DFT results

compound  case  functional  remark  result
the reaction H2O* → OH* + H* on Ru(10-15) precovered with 1.8 PhEt per nm²  1.69 nm² cell, PhEt: ethylbenzene  harmonic transition-state theory on RPBE//rev-vdW-DF2  -  log10 of the forward rate coefficient in s⁻¹ at 200 °C 8.7; log10 of the forward rate coefficient in s⁻¹ at 300 °C 9.4; log10 of the forward rate coefficient in s⁻¹ at 400 °C 9.9; log10 k_b (s⁻¹ per site, unit coverages) at 300 °C 2.8
dissociation of adsorbed Ir(CH₂CHCH₂)₃ into adsorbed Ir(CH₂CHCH₂)₂(CH₂CHCH) and H on NH-precovered Ir(211) (7.7 NH per nm²)  A = 1.82 nm²  harmonic transition-state theory on r²SCAN+rVV10//rev-vdW-DF2  the same calculation in rev-vdW-DF2 missed its lab check on clean surfaces' barriers; the layer rearranges into a higher form than its reference, and a lower one may exist; may be too fast, as any rise to the separated fragments isn't counted  log10 of the forward rate coefficient in s⁻¹ at 200 °C 12.0; log10 of the forward rate coefficient in s⁻¹ at 300 °C 12.1; log10 of the forward rate coefficient in s⁻¹ at 400 °C 12.2; log10(reaction probability per collision from the gas) at 300 °C, site blocking by the layer ignored 0.0